Calculated properties

gaseous ZnCp2, name: bis(cyclopentadienyl)zinc by G0W0@ωB97X-D3(BJ)//ωB97X-D3(BJ) (remark: not checked against measurements) → ionisation energy of occupied level 8, counted from the highest, degenerate levels grouped 14.1 eV, ionisation energy of occupied level 9, counted from the highest, degenerate levels grouped 16.3 eV, ionisation energy of occupied level 10, counted from the highest, degenerate levels grouped 16.5 eV, ionisation energy of occupied level 11, counted from the highest, degenerate levels grouped 16.6 eV, ionisation energy of occupied level 12, counted from the highest, degenerate levels grouped 16.6 eV, ionisation energy of occupied level 13, counted from the highest, degenerate levels grouped 17.0 eV
Ga$_{2}$O$_{3}$ (amorphous), O atom (bonded to 3 Ga; 3.64 Å from the defect) (the higher in coupling of 2 such) at an O vacancy holding two H (charge +2; as one H on metal and a hydroxyl; the missing O was bonded to 3 Ga; nearest metals Ga at 1.9 Å, Ga at 2.3 Å, Ga at 2.5 Å, Ga at 2.7 Å and Ga at 2.9 Å) by r2SCAN meta-GGA (remark: such values missed their lab check; a learned potential made the glass) → ¹⁷O C_Q 5.62 MHz, asymmetry η$_{Q}$ of the quadrupole coupling tensor 0.66
amorphous phase of SrTiO$_{3}$, reaction Ti-O + HCl → Ti-Cl + H-O of one molecule with one Ti-O bond, single site picked for low TS energy, d(Ti–O) = 1.8 Å, attacked Ti coordination 5 O, leaving O coordination 2 Ti + 1 Sr, angles to the bond at that O = 95°, 143° by rev-vdW-DF2 on r²SCAN+rVV10 geometries (remark: the same calculation in r2SCAN+rVV10 missed its lab check on reaction energies; a learned potential made the glass; other bonds change too; the search is unsure in glasses with a metal; the molecule falls apart with no barrier; the attacked bond doesn't fully break) → Δ$_{r}$E relative to the infinitely separated molecule and glass, negative if exoergic -1.10 eV
single silver atom on the (100) face of rhodium by r²SCAN+rVV10 (remark: this method missed its lab check on metal adatoms; the program warned about an electronic state) → E$_{ad}$, free-atom reference (negative for exothermic adsorption) -3.245 eV
amorphous Ga-Zn-O with Ga:Zn = 1:5, Ga atom (bonded to 4 O at 1.81 to 1.87 Å) (the 2nd highest in coupling of 3 such), pristine structure from quench run 6 by LAK on r²SCAN geometries (remark: such values missed their lab check; a learned potential made the glass) → ⁷¹Ga C_Q 12.9 MHz
adsorbate-free Cu(100), Cl atom (bonded to Si, and to Cu of the surface) of intact adsorbed SiMe3Cl, θ = 0.99 nm⁻² by PBEsol ΔSCF on r²SCAN+rVV10 geometries (remark: not checked against measurements) → core-level Cl 2p3/2 binding-energy shift (relative to Cl bonded to Si in gaseous SiMe3Cl, after adding the adsorbate-free surface's work function) -0.84 eV
the W adatom on Si-terminated C11b WSi2(112), top atoms shifted to the lowest form found in the cut's own cell by r2SCAN meta-GGA (remark: this method missed its lab check on pure metals' adatoms; its lowest form is W on Si's site plus Si adatom; a lower path may exist; may depend on the cell's size; uses lower magnetic states in which it wasn't relaxed; this form of the face wouldn't be stable in equilibrium) → migration barrier parallel to [11$\bar{1}$] 1.52 eV, saddle-point energy for hopping along [11$\bar{1}$], referenced to the unreconstructed defect 1.33 eV, migration energy perpendicular to [11$\bar{1}$] 1.44 eV, E$_{TS}$ − E(unreconstructed defect) for migration across [11$\bar{1}$] 1.26 eV
Mg_Ta defect at a depth of 0.9 Å in N-terminated ε-TaN(10$\bar{1}$1) by rev-vdW-DF2 → vertical position of Mg above the clean surface's outermost atoms -0.73 Å, Δr(Mg) relative to the lattice site 0.17 Å, shortest Mg–N distance 2.11 Å, shortest Mg–Ta distance 3.01 Å, Bader effective charge of Mg 1.59 e, maximum host-atom displacement 0.24 Å
cubic yttrium oxide (Ia$\bar{3}$), Ca$_{\mathrm{Y}}$–V$_{\mathrm{O}}$ complex, charge 0, spin 1/2, on the Y site with 6 O at a mean 2.28 Å, about C1 symmetry, nucleus: O with 4 Y at 2.22 to 2.36 Å, 2.22 Å from the atom with the most spin by r²SCAN on HSE06 geometries (remark: in a test radical the isotropic part was over 25% off the all-electron value) → isotropic ¹⁷O HFCC -13.4 MHz, A$_{dip}$(¹⁷O) (A∥ = A$_{iso}$ + 2A_dip) -3.34 MHz
Si$_{0.5}$Ge$_{0.5}$(100)-(2×1) at 1 ML H coverage (one H on each dimer atom), band of the antisymmetric C-H stretch of CH2 bonded to C and N (one mode per cell) at the reacting site after the step Si-H* + Hf(NEtMe)4 → Si-Hf(NEtMe)3* + HNEtMe, A$_{cell}$ = 1.2 nm² by r²SCAN+rVV10 (remark: one random arrangement of the alloy; the product may have lower forms) → average length of the stretching bonds 1.105 Å, interatomic force constant along the bond axis, from the Cartesian Hessian 26.5 eV/Å²
amorphous In-Zn-O with In:Zn = 5:1, O atom (neighbours In at 2.12 Å (which has 6 O), In at 2.19 Å (5 O), In at 2.27 Å (6 O)), defect-free, melt-quenched sample 4, broadened by 1 eV, energy scale aligned to the experimental peak of ZnO by LAK with a full core hole on r²SCAN geometries (remark: such values missed their lab check; a learned potential made the glass) → O K-edge absorption onset at a cross section of 0.25 Mb 530.73 eV, normalized first moment of the O K-edge XAS spectrum over 528–548 eV 537.82 eV, position of the 1st of 3 absorption peaks at the O K edge 532.5 eV, hν at the 2nd of 3 O K-edge absorption maxima 537.9 eV, energy of the 3rd of 3 peaks in the O K-edge XAS spectrum 542.6 eV
Co(CO)$_{4}$_ad → Co(CO)$_{3}$_ad + CO_ad on Cl-precovered CoSi$_{2}$(111) (Si-term., 8.1 Cl_ad/nm²), lateral cell area: 1.12 nm² by harmonic transition-state theory on rev-vdW-DF2 (remark: this method missed its lab check on clean surfaces' barriers; the surface itself rearranges; may be too fast, as any rise to the separated fragments isn't counted) → log10(k$_{1}$/s⁻¹), forward step, T = 200 °C 1.2, log10(k$_{1}$/s⁻¹), forward step, T = 300 °C 3.4, log10(k$_{1}$/s⁻¹), forward step, T = 400 °C 5.0, log₁₀ of the reaction probability per gas-surface collision at 300 °C, without blocking by the layer -10.9
H/Si(100)-(2×1) at 1 ML coverage (one H on each dimerized Si), band of the N-C stretch of CH2 bonded to C and N (mixed with the N-C stretch of CH3 bonded to N; the higher in wavenumber of 2 such; 3 modes per cell) at the reacting site after the step Si-H* + Hf(NEtMe)4 → Si-Hf(NEtMe)3* + HNEtMe, A$_{cell}$ = 1.2 nm² by rev-vdW-DF2 (remark: not checked against measurements; the product may have lower forms) → surface-normal component of the infrared intensity per cell 17 km/mol
iron (Fe) (Im$\bar{3}$m), decohesion at a (100) layer of silicon atoms substituting for iron, Si coverage 3.22 atoms nm⁻² or 1 per 4 primitive 1×1 cells, no net cell charge, cleavage through a 1.39 Å interlayer gap by DFT (PBEsol) → unrelaxed separation energy at an opening displacement of 0.25 Å 0.390 J/m², unrelaxed separation energy at an opening displacement of 0.45 Å 1.050 J/m², unrelaxed separation energy at an opening displacement of 0.65 Å 1.825 J/m², unrelaxed separation energy at an opening displacement of 0.9 Å 2.783 J/m², unrelaxed separation energy at an opening displacement of 1.4 Å 4.132 J/m², unrelaxed separation energy at an opening displacement of 2.2 Å 5.241 J/m²
monoclinic HfO2 (P21/c), Ca on Hf's site next to S on O's site, charge 0, on the O site with 3 Hf at 2.04 to 2.14 Å, atom: Ca with 6 O at 2.15 to 2.38 Å and 1 S at 2.67 Å, part of the defect by HSE06 ΔSCF on r²SCAN geometries (remark: such values missed their lab check, which had only other elements) → ΔE$_{B}$(Ca 2p) relative to Ca_Hf (q = -2) 0.80 eV
thermal ALD of RuAl on Al/Ru-terminated RuAl(110) from Ru(tmm)(CO)3, then AlH3(N(CH3)3), doses: 10 Pa for 2 s then 100 Pa for 10 s, with 5 s purges, tmm: trimethylenemethane by a mean-field microkinetic model on r²SCAN+rVV10//rev-vdW-DF2 (worse than guessing on published processes) (remark: this model missed its lab check; the model has no sink for the precursor's carbon, so any that stays limits growth; the slab's lower magnetic state isn't used; the cycles deposit an excess of the co-reactant's metal, off the film's composition, with solid C favoured; the amount may depend on the film's assumed reach; the co-reactant alone keeps depositing its own metal) → net Al growth per cycle at 300 °C 1.2e+07 atoms/nm², net Ru growth per cycle at 300 °C 3.4 atoms/nm²
arsenic triselenide (As$_{2}$Se$_{3}$) (C2/m), Cd$_{\mathrm{As}}$, 4i Wyckoff site, 6 Se neighbours, mean distance 2.68 Å by DD-RSH-CAM + a hydrogenic model with r²SCAN's band mass (remark: this method missed its lab check) → acceptor ionization energy (-/0) 0.00 eV, (-/0) acceptor level below the conduction band 0.94 eV
Mg-substituted polar orthorhombic Hf$_{0.75}$Zr$_{0.25}$O$_{2}$ with Mg on 3.12% of cation sites and 1.56% of the O sites vacant to compensate it, unstressed, one Hf$_{23}$Zr$_{8}$MgO$_{63}$ SQS, uniform polarization inversion, SA-type oxygen displacement across the cation planes, Pbcm structure on the path by DFT-LDA (remark: not checked against measurements) → barrier height for polarization switching 149.5 meV per formula unit, ΔE between final and initial polarization states, E$_{final}$ − E$_{initial}$, with dopants kept on their original sites -2.1 meV per formula unit, spontaneous polarization P$_{s}$ (half the switched charge along c) 66.1 μC/cm²
cubic gallium arsenide, Sn$_{\mathrm{Ga}}$–V$_{\mathrm{Ga}}$ complex, charge -1, spin 1/2, about C1 symmetry, nucleus: As with 4 Ga at 2.45 to 2.48 Å, 4.07 Å from the atom with the most spin, the lower in isotropic coupling's size of 2 such by r²SCAN on HSE06 geometries (remark: probably depends on the cell's size; sensitive to the k-mesh; rough, as it's sensitive to the k-mesh) → quadrupole coupling constant e²qQ/h of ⁷⁵As 8.25 MHz
4H-silicon carbide (P6$_{3}$mc), P$_{\mathrm{C}}$–H$_{\mathrm{i}}$ complex, at the h site of C, total magnetic moment 0 μ_B for q = +2 and 1 μ_B for q = +1, metastable configuration for q = +2 by HISS (remark: one charge is never the lowest (negative U); the pair isn't bound at some charges; one vibration describes it poorly; such values missed their lab check) → mean number of phonons emitted (Huang–Rhys factor) on relaxing in charge state +2 from the charge +1 geometry 24, effective phonon energy ħΩ in charge state +2, along the +2/+1 configuration coordinate 84 meV, effective phonon energy ħΩ in charge state +1, along the +2/+1 configuration coordinate 83 meV
O-vacancy defect in a-In-Sn-Zn-O of metal composition In:Sn:Zn = 3:1:2 (atomic), mean of the values at the individual sites by DD-PBE0 (remark: a learned potential made the glass; not checked against measurements; some of its traps are shallow in r2SCAN, and may ionise in a larger cell; leaves out sites that trap nothing; at some sites another trap is over 1 eV lower) → (0/2+) transition level below the conduction band -0.20 eV, E$_{CBM}$ − ε(+2/0), with any energy-lowering hop made in each charge state -0.28 eV, depth of the +2/0 charge-transition level below the conduction-band minimum, same site for both charge states 0.09 eV
the reaction Ni(acac)2* → Ni(CH3C(O)CC(CH3)O)(acac)* + H* on Al/Ni-terminated NiAl(110) precovered with 1.8 CH3CH(CH2)CH3 per nm², 1.64 nm² cell, acac: acetylacetonate by harmonic transition-state theory on r²SCAN+rVV10//rev-vdW-DF2 (remark: the same calculation in rev-vdW-DF2 missed its lab check on clean surfaces' barriers; may be too fast, as any rise to the separated fragments isn't counted) → log10(k$_{1}$/s⁻¹), forward step, T = 200 °C -11.3, log10(k$_{1}$/s⁻¹), forward step, T = 300 °C -7.3, log10(k$_{1}$/s⁻¹), forward step, T = 400 °C -4.6
a 5-layer stack of WS2 in AbA BcB AbA CaC AbA stacking, sites lettered from the bottom, anions in capitals by rev-vdW-DF2 (remark: not checked against measurements; this method probably binds layers somewhat too strongly) → interlayer binding energy per unit area per interface 22.54 meV/Å^2
a free-standing (011) film of 8 cation layers cut from polar orthorhombic (Pca21) ZrO2, polar axis c, at -3% biaxial strain, bare by r²SCAN+rVV10 (remark: not checked against measurements; it may have no barrier to the lower form; only metastable) → ⟨d$_{M}$–O⟩ for μ_2-O at the positive polar surface 2.01 Å, average Bader charge of 2-fold coordinated O on the positive polar surface -1.29 e, ⟨d$_{M}$–O⟩ for μ_3-O at the positive polar surface 2.17 Å, average Bader charge of 3-fold coordinated O on the positive polar surface -1.34 e